Calculated properties

| Formula | Space group | Case | Theory | Remark | Result |
|---|---|---|---|---|---|
| Cu2C3S3 | P-1 | Ir substituting for Cu (site 1 of 3), 1 in 8 | r2SCAN meta-GGA | - | density of states N(E) averaged over approximately EF ± 0.4 eV 0.212 states/eV per atom |
| 1T-platinum ditelluride | - | - | MVS | - | density of states N(E) averaged over approximately EF ± 0.4 eV 0.305 states/eV per atom |
| Ni3Pt2La | #191 | - | r2SCAN meta-GGA | - | density of states N(E) averaged over approximately EF ± 0.4 eV 0.777 states/eV per atom; spin polarisation in the vicinity of the Fermi level -44.66 %; modulus of rigidity (Hill average) 63.94 GPa; aggregate Young's modulus Y (VRH) 169.1 GPa; elastic stiffness coefficient c11 232.2 GPa; elastic stiffness coefficient c12 128.2 GPa |
| CrNb5 | #65 | - | DFT (PBEsol) | - | density of states N(E) averaged over approximately EF ± 0.4 eV 1.252 states/eV per atom |
| SrIrSi2Ge | Fmm2 | - | DFT-LDA | - | density of states N(E) averaged over approximately EF ± 0.4 eV 0.373 states/eV per atom |
| Nb3VS6 | P6322 | - | vdW-DF2 | - | density of states N(E) averaged over approximately EF ± 0.4 eV 0.157 states/eV per atom; spin polarisation in the vicinity of the Fermi level 45.97 %; maximum local spin moment 1.724 μB |
| Nb3Ca2O8 | #12 | - | DFT (PBEsol) | - | density of states N(E) averaged over approximately EF ± 0.4 eV 0.289 states/eV per atom |
| PtCo2Hf5 | #69 | Cu-on-Co substitution, 1/8 substitution | DFT (PBEsol) | - | density of states N(E) averaged over approximately EF ± 0.4 eV 1.040 states/eV per atom |
| TaZr2HfN4 | #156 | neutral Zr vacancy (site 2 of 2), simulation box of 32 atoms | r2SCAN meta-GGA | - | density of states N(E) averaged over approximately EF ± 0.4 eV 0.321 states/eV per atom |
| In3Y5 | #15 | - | DFT (PBEsol) | doubtful: the average over energy may be far from the value at the Fermi level itself, and can even change the other way | density of states N(E) averaged over approximately EF ± 0.4 eV 0.995 states/eV per atom |
| Ir3Sc5 | #193 | neutral Ir vacancy, simulation box of 32 atoms | r2SCAN meta-GGA | - | density of states N(E) averaged over approximately EF ± 0.4 eV 0.803 states/eV per atom |
| Ni4PtMo | #216 | Zn-on-Ni substitution, 1/16 substitution | DFT-LDA | - | density of states N(E) averaged over approximately EF ± 0.4 eV 1.005 states/eV per atom |